Simulation summary

* LaNiO3 in Pbcm: r2SCAN meta-GGA density 5.88 g cm⁻³, energy relative to competing phases 139 meV/atom, cohesive energy per atom 5.77 eV/atom [lab value: LaNiO3 (perovskite, R-3c): density = 7.212 g/cm³ (from unit-cell volume)]
* Al1 Ba2 Li1 O4 in Cmc21, No. 36: r2SCAN meta-GGA density 5.15 g cm⁻³, cohesive energy per atom 5.47 eV/atom
* Mg34HgZnSe36 in P-3m1: r2SCAN+rVV10 density 4.46 g cm⁻³, energy relative to competing phases 31 meV/atom, cohesive energy per atom 3.63 eV/atom
* Ni6RhO8 in Fm-3m: r2SCAN meta-GGA density 6.68 g cm⁻³, cohesive energy per atom 4.81 eV/atom, N(EF) 0.275 per eV per atom